Computed values

When trigonal SnZr3SSe7 (#156) is calculated with r2SCAN+D3(BJ), the density is 5.332 g/cm³, the ⟨d_NN⟩ is 2.673 Å, the lattice constant a is 3.781 Å, the unit-cell edge length c is 24.59 Å and the average Sn-site bond length (6 nearest neighbors) is 2.699 Å. We ran AM05 on tetragonal Sc2NiIn (#123) and found that its electronic density of states near the Fermi level (within about 0.2 eV) is 0.625 states/eV per atom and its average v_F is 4.431 10⁵ m/s. When trigonal SrMg5Sb4 (#164) is calculated with PET-OMat-S+D3(BJ) (machine-learned potential) (remark: without LO-TO splitting), the top zone-centre optical mode is 256 cm^-1. We ran hybrid DFT (HSE06) on trigonal CsIrSe2 (#164) and found that its B_0 is 63 GPa.